Calculations on an O atom (bonded to 3 In and 1 Ga at 1.93 to 2.30 Å) in amorphous In-Ga-Zn oxide (In:Ga:Zn = 2:2:1) (defect-free, quenched sample 1) with LAK on r2SCAN geometries (remark: such values missed their lab check; a learned potential made the glass) yield an electric quadrupole coupling constant C_Q of the O-17 nucleus of -3.16 MHz. Calculations on the gas-phase reaction SiH2(NMe2)2 → SiH2(NMe2) + NMe2 with PBE0-D3(BJ) yield a reactant Si-N distance to the leaving group of 1.713 Å, a total Wiberg-Mayer bond order to the dissociating ligand of 0.87, a reciprocal of the compliance constant of the bond that breaks of 427 N/m, a q_Bader(LG), reactant (LG = leaving group) of -0.78 e and an unrelaxed electronic dissociation energy of 394 kJ mol⁻¹. With r2SCAN+rVV10 on rev-vdW-DF2 geometries, we obtain for an ordered monolayer of the aminosilane C8H21NSi (O-H* + R-SiMe2(NMe2) → O-SiMe2R* + HNMe2, R = butyl) on β-Si3N4(0001) with 6.0 OH and 6.0 NH per nm² (2 molecules per nm², 1 per cell) (remark: this kind of calculation missed its lab check; such changes were mostly too negative) a change in work function after coating, taken as the vacuum-level step with band bending neglected of -1.11 eV. Calculations on the reaction Si-N + HF → Si-F + H-N of one molecule with one Si-N bond in amorphous SiBCN (hydrogen content 8 at.%, cell composition Si28B24N54C8H10) (at one Si–N bond (1.86 Å) chosen for its low-lying transition state, where the attacked Si has 3 N and 1 C neighbors and the leaving N has 3 Si, at 107° and 119° to the bond) with r2SCAN on r2SCAN+rVV10 geometries (remark: not checked against measurements; the glass is a bond-switching model; this glass's gap and easiest reactions may be those of defects) yield an energy of the unreacted molecule adjacent to the bond vs. the isolated molecule and guest-free glass of -0.76 eV. Calculations on gaseous SiI(OMe) (name: iodo(methoxo)silicon) with CCSD(T)//ωB97X-D3(BJ) (remark: not checked against measurements) yield an IP_vert of 9.01 eV, an ionization energy (adiabatic) of 8.69 eV, a vertical electron affinity of 0.38 eV, an adiabatic electron affinity Eea of 0.82 eV and an anion vertical electron detachment energy (VEDE) of 1.21 eV. Calculations on *CH2C(CH2)CH2O + *O → *CH2C(CH2)CHO + *OH on Ru(0001) with r2SCAN+rVV10//rev-vdW-DF2 (remark: not checked against measurements) yield a ΔE_rxn (species adsorbed separately) of 0.44 eV. Calculations on an isolated system of one neutral zinc atom and one neutral yttrium atom (lowest electronic state found, unrestricted calculation) with scalar-relativistic PBE0 (remark: unlike r2SCAN's) yield an excess of α over β electrons at an interatomic distance of 0.25 Å of 1, an excess of α over β electrons at an interatomic distance of 0.6 Å of 3, an excess of α over β electrons at an interatomic distance of 1.3 Å of 1, an excess of α over β electrons at an interatomic distance of 1.4 Å of 1 and an excess of α over β electrons at an interatomic distance of 2.6 Å of 1. With r²SCAN, we obtain for an O atom (bonded to 1 In and 2 Zn; to 1 In and 3 Zn without the defect; 2.95 Å from the defect) at an O vacancy holding two H (charge +2; as one H on metal and a hydroxyl; the missing O was bonded to 3 In and 1 Zn; nearest metals In at 2.0 Å, Zn at 2.1 Å, In at 2.3 Å, In at 2.7 Å and Ga at 3.1 Å) in amorphous In-Ga-Zn-O (In:Ga:Zn = 4:2:3) (remark: such values missed their lab check; a learned potential made the glass) an electric quadrupole coupling constant C_Q of the O-17 nucleus of 4.00 MHz and a ηQ of 0.65. Calculations on the gas-phase reaction SiH3Et → SiH4 + C2H4 with PBE0-D3(BJ) (remark: not checked against measurements) yield a heat of reaction at 298 K (ΔH, negative if exothermic) of 137.8 kJ mol⁻¹ and a reaction entropy ΔSr (298 K, 1 bar) of 126 J/(mol K). Calculations on one CO molecule in hydrogenated amorphous silicon carbonitride (SiCN:H) with 21% H (modelled as Si46N32C26H28) (at one cell's lowest site, centred 2.15 Å from the nearest atom of the undisturbed glass, closest contact O to H 2.08 Å) with r2SCAN+rVV10 (remark: not checked against measurements; the glass is a bond-switching model; for the intact gas, which may also react with the glass) yield a solution energy (relative to the free gas, negative if bound) of 0.09 eV and an E_sol(with ZPE) − E_sol(without ZPE) of 0.05 eV. With PBEsol, we obtain for wz-AlN:Sr,Si with 8.33% Sr and 8.33% Si as percentages of all cation sites (fully relaxed Al40Sr4Si4N48 supercell, one special quasi-random structure) an ε11^S (static, ⊥ c) of 9.32 and a clamped static relative permittivity along the c axis of 11.45. Calculations on Co3B in #62 with rev-vdW-DF2 (remark: not checked against measurements) yield an E_f of -0.18 eV per atom. Calculations on the gas-phase reaction SiCl3(CH2CH2CH3) + Si(NH2)4 → Si(NH2)3(NHSiCl2(CH2CH2CH3)) + HCl (second reactant: a molecular model of an amino group; surface modeled: silicon nitride) with PW6B95-D3(BJ)//ωB97X-D3(BJ) (remark: not checked against measurements) yield an enthalpy of the singlet transition state for step 2 of 2 relative to the separated reactants at 298 K of -4.8 kJ mol⁻¹. Calculations on C on O's site next to interstitial Cu in α-quartz SiO2 in P3221 (charge +1, spin 1, about C1 symmetry, nucleus: O with 2 Si at 1.64 to 1.68 Å and 1 Cu at 2.05 Å, 2.6 Å from the atom with the most spin) with HSE06 (remark: the ground state is unsure) yield a smallest-magnitude principal value of the ¹⁷O hyperfine tensor of -17.6 MHz, an oxygen-17 hyperfine interaction tensor eigenvalue with the middle absolute value of -18.8 MHz, a ¹⁷O principal hyperfine coupling constant (largest in magnitude) of -36.5 MHz and an A_iso^core(¹⁷O) of 5.01 MHz. With PBEsol + a Boltzmann-Landauer line model, we obtain for a polycrystalline CsCl-type IrAl interconnect line with a 2 nm nonconducting liner (aspect ratio 2, 295 K, diffuse walls, grain length = line width) (remark: not checked against measurements; some of the line model's inputs missed their lab checks; the grain boundaries' resistance may not be converged) a line resistance (10 nm trench width) of 14500 Ω/μm, a line resistance (15 nm trench width) of 2880 Ω/μm, a line resistance (20 nm trench width) of 1030 Ω/μm and a line resistance (50 nm trench width) of 54.6 Ω/μm. Calculations on an O atom (bonded to H and C; donating an H bond to O) of intact adsorbed acetylacetone (enol) on bare Ge(100) p(2×2) surface with tilted dimers (areal coverage of 0.78 per square nanometer) with HSE06 ΔSCF on r2SCAN+rVV10 geometries yield an O 1s binding energy (referenced to the vacuum level of the adsorbate-free surface, calibrated to one measured line) of 536.67 eV. Calculations on bismuth grain-boundary diffusion along the CSL Σ5 (310)[001] symmetric tilt boundary in face-centred cubic copper with PBEsol (remark: the same calculation in r2SCAN missed its lab check; may depend on the cell's width) yield a segregation energy, E_seg, with respect to the most stable bulk site in Cu (negative for attraction) of -1.69 eV. With r2SCAN on r2SCAN+rVV10 geometries, we obtain for a Cl atom (bonded to Hf, and to Mo of the surface; one of 3 alike) of intact adsorbed HfCl4 on pristine Mo(110) (areal coverage of 0.89 per square nanometer) a ground-state q_Bader(Cl) of -0.68 e, a final-state partial charge on Cl from Bader analysis, including the charge of the core hole of -0.07 e, a gain in QTAIM electron population of the adsorbate due to the core hole (exaggerates the charge transfer) of 0.63 and a CLS_max − CLS_min for Cl 2p3/2 over like atoms (initial state) of 0.26 eV. Calculations on Ti at the Hf position in HfZrO4 in #7 (polar orthorhombic phase, Hf and Zr in alternate (001) planes, charge -1, spin 1/2, about C1 symmetry, nucleus: O with 2 Zr at 2.12 to 2.24 Å, 1 Ti at 2.14 Å and 1 Hf at 2.21 Å, 2.14 Å from the atom with the most spin) with r2SCAN on HSE06 geometries (remark: in a test radical the isotropic part was over 25% off the all-electron value) yield a ¹⁷O isotropic hyperfine coupling constant of 0.23 MHz and a ¹⁷O anisotropic hfi parameter (A∥ − a)/2 of -1.90 MHz. With r2SCAN+rVV10, we obtain for a C atom (in C6H18N3Zr; bonded to 3 H and N; one of 6 alike) of the adsorbed product of the step O-H* + Zr(NMe2)4 → O-Zr(NMe2)3* + HNMe2 on surface-hydroxylated (0001) α-Al2O3 (areal density of bridging OH = 15.3 nm⁻²) (areal coverage of 0.73 per square nanometer) (remark: the product may have lower forms) a carbon–hydrogen bond length of 1.10 Å, a carbon–nitrogen bond length of 1.45 Å and a vertical offset Δz from the highest non-H atom of the pre-adsorption surface of 4.2 Å. With r²SCAN, we obtain for w-AlN:Sc with Sc at 41.7% of cation sites ((0001) layer biaxially strained by 0%, one Al28Sc20N48 quasirandom cell, no configurational averaging) (remark: not checked against measurements) a unit-cell edge length a of 3.307 Å and a c-axis length of 5.008 Å. Calculations on Fe at the Si position in 4H-SiC (4H polytype, charge +2, spin 1, on the hexagonal site of Si, about C3v symmetry, nucleus: Si with 4 C at 1.87 to 1.93 Å, 3.11 Å from the atom with the most spin, mean of 3 alike) with DD-PBE0 on HSE06 geometries (remark: may be spin-contaminated; the isotropic part lacks core polarization) yield an isotropic ²⁹Si hyperfine parameter A_iso of -6.96 MHz and a ²⁹Si anisotropic hyperfine parameter b (with A∥ = a + 2b) of -1.34 MHz. Calculations on an N dangling bond bonded to two Si, close to the interface of Si3N4 on polar Al0.25Ga0.75N faces (3.3 Å into the amorphous Si3N4 from interface 1, the metal face, (0001), of Al0.25Ga0.75N against Si3N4, total charge 0, reaction: N• + H2 → N-H + H) with RPBE (remark: one path at one site in one model; not checked against measurements) yield a forward activation energy of 0.14 eV, a back-reaction barrier, Eb,rev of 0.49 eV and a reaction energy ΔEr (EFS − EIS) of -0.34 eV. With PBEsol on HSE06 geometries, we obtain for a Ga vacancy in zinc blende GaAs (charge -2, spin 1/2, about C3v symmetry, nucleus: As with 3 Ga at 2.45 to 2.46 Å, with the most spin) (remark: sensitive to the k-mesh) a spin density integrated over the atom's Voronoi cell of 0.338 electrons. Calculations on an O atom (bonded to 1 In and 2 Ga; 2.67 Å from the defect) at interstitial H (charge +1; as a hydroxyl; nearest metals Ga at 2.5 Å, Ga at 2.6 Å, In at 2.9 Å, In at 3.3 Å and Zn at 3.5 Å) in amorphous In-Ga-Zn oxide (In:Ga:Zn = 1:3:2) with r²SCAN (remark: not checked against measurements; a learned potential made the glass; without the cell's charged background, about 0.2 eV higher per unit of positive charge; with the core hole its sign may differ) yield an O 1s binding energy shift without final-state effects, relative to the O average in the defect-free film of -0.04 eV and an O 1s binding energy shift in the initial-state approximation, relative to the same atom without the defect of 0.12 eV. Calculations on the product complex of the vapor-phase ligand redistribution WOF4 + Zn(C2H5)2 → WO(C2H5)F3 + Zn(C2H5)F (singlet spin state) with PW6B95-D3(BJ)//ωB97X-D3(BJ) (remark: not checked against measurements) yield a relative enthalpy at 298 K (vs. separated reactants) of -92.4 kJ mol⁻¹. With HSE06-D3(BJ)//r2SCAN+rVV10, we obtain for bis(2,4-dimethylpentadienyl)ruthenium adsorbed on a-MoO3 surface (4.1 OH nm⁻²) representing the native oxide of molybdenum (slab cell with a surface area of 1.46 nm²) (remark: not checked against measurements; a structure isn't fully relaxed; includes a surface proton's move; its electronic state is in doubt; one patch of a glass that a learned potential made) an adsorption energy of the intact molecule, negative when bound of -1.37 eV. With DD-PBE0, we obtain for N_O in amorphous In-Ga-Zn-O (In:Ga:Zn = 5:1:6) (nearest neighbors of the original O atom: Zn (2.02 Å), In (2.14 Å), Zn (2.24 Å), In (2.36 Å), EF = EC, vs. ½N2 and ½O2) (remark: a learned potential made the glass; not checked against measurements, and a related check on crystals missed; one site in one model) a formation energy of the defect in the +1 charge state of 5.00 eV and a formation energy of the defect in the -1 charge state of 3.85 eV. Calculations on an O atom (bonded to 1 In, 1 Ga and 2 Zn at 1.87 to 2.18 Å) in amorphous InGaZnO4 (cooled at 3 K/ps) (defect-free, quenched sample 1) with r2SCAN with semicore states (remark: such values missed their lab check; a learned potential made the glass) yield an electric quadrupole coupling constant C_Q of the O-17 nucleus of -2.44 MHz. With DD-PBE0, we obtain for fluorine interstitial (F_i) in amorphous Ga-Zn oxide with Ga:Zn = 5:1 (site where it relaxes to a fluoride ion in charge state -1, F coordinated to two Ga atoms at 1.94 and 2.02 Å, EF at the CBM, relative to ½F2) (remark: a learned potential made the glass; not checked against measurements; one site in one model) a formation energy of the defect in the -1 charge state of -4.27 eV. With B2GP-PLYP-D3(BJ)//ωB97X-D3(BJ), we obtain for the gas-phase ion-pair formation e⁻ + GeCl3(NiPr2) → GeCl3⁻ + NiPr2⁺ (rearranged) + e⁻ (remark: not checked against measurements) a thermochemical threshold at 0 K of 4.39 eV. Calculations on the reaction CH3CH* → CH3* + CH* on Si-terminated tetragonal MoSi2(112) with harmonic transition-state theory on RPBE//rev-vdW-DF2 yield a lg(k_fwd/s⁻¹) at 200 °C of -5.6, a lg(k_fwd/s⁻¹) at 300 °C of -2.3 and a lg(k_fwd/s⁻¹) at 400 °C of 0.0.